Computed values

| Compound | System | Theory | Remark | ⁷⁵As nuclear quadrupole coupling constant [MHz] | Spin density integrated over the atom's Voronoi cell [electrons] |
|---|---|---|---|---|---|
| cubic GaAs | Sn–O defect pair (Sn<sub>Ga</sub>–O<sub>As</sub>), charge +1, spin 1/2, about C3v symmetry, nucleus: As with 3 Ga at 2.46 to 2.47 Å and 1 Sn at 2.61 Å, 2.61 Å from the atom with the most spin, mean of 3 alike | r2SCAN on HSE06 geometries | this charge is never the stable one | 63.3 | 0.082 |